Pd6FeMn [#123] was studied in r2SCAN meta-GGA, where its unscreened plasma energy of free electrons equals 5.66 eV, its least unscreened plasma energy over polarisations equals 5.52 eV, its lowest plasmon equals 7.77 eV, its plasmonic quality −ε1/ε2 at 633 nm equals 0.36, its sunlight absorbed by an opaque piece equals 34 % and its daylight through a 10 nm film equals 20 %.
PbSr2Ge2 [#65] was studied in r2SCAN meta-GGA, where its unscreened plasma energy of free electrons equals 4.08 eV, its least unscreened plasma energy over polarisations equals 3.74 eV, its lowest plasmon equals 12.35 eV, its sunlight absorbed by an opaque piece equals 51 %, its daylight through a 10 nm film equals 37 % and its width of hyperbolic range equals 0.00 eV.
Within r2SCAN meta-GGA, Cu3NiLa2 [#25] is found to have a unscreened plasma energy of free electrons of 4.57 eV, a least unscreened plasma energy over polarisations of 3.99 eV, a lowest plasmon of 11.56 eV, a plasmonic quality −ε1/ε2 at 633 nm of 0.42, a sunlight absorbed by an opaque piece of 37 % and a daylight through a 10 nm film of 30 %.
Within r2SCAN meta-GGA, SnZn2AgSr [#44] is found to have a unscreened plasma energy of free electrons of 5.30 eV, a least unscreened plasma energy over polarisations of 4.73 eV, a lowest plasmon of 11.34 eV, a plasmonic quality −ε1/ε2 at 633 nm of 0.23, a sunlight absorbed by an opaque piece of 40 % and a daylight through a 10 nm film of 29 %.
LuRuGa2 [P21/m] was studied in r2SCAN meta-GGA, where its unscreened plasma energy of free electrons equals 3.56 eV, its least unscreened plasma energy over polarisations equals 3.20 eV, its lowest plasmon equals 16.65 eV, its sunlight absorbed by an opaque piece equals 46 %, its daylight through a 10 nm film equals 25 % and its width of hyperbolic range equals 0.00 eV.
Within r2SCAN meta-GGA, TaPt5Zn4 [P4/mmm] is found to have a unscreened plasma energy of free electrons of 5.88 eV, a least unscreened plasma energy over polarisations of 5.78 eV, a plasmonic quality −ε1/ε2 at 633 nm of 0.31, a sunlight absorbed by an opaque piece of 35 %, a daylight through a 10 nm film of 25 % and a width of hyperbolic range of 0.00 eV.
GaRuY2C [#123] was studied in r2SCAN meta-GGA, where its unscreened plasma energy of free electrons equals 4.44 eV, its least unscreened plasma energy over polarisations equals 4.03 eV, its lowest plasmon equals 15.62 eV, its sunlight absorbed by an opaque piece equals 45 %, its daylight through a 10 nm film equals 23 % and its width of hyperbolic range equals 0.00 eV.
NiSrGeN [#129] was studied in r2SCAN meta-GGA, where its unscreened plasma energy of free electrons equals 2.97 eV, its least unscreened plasma energy over polarisations equals 2.03 eV, its lowest plasmon equals 13.97 eV, its sunlight absorbed by an opaque piece equals 60 %, its daylight through a 10 nm film equals 47 % and its width of hyperbolic range equals 0.00 eV.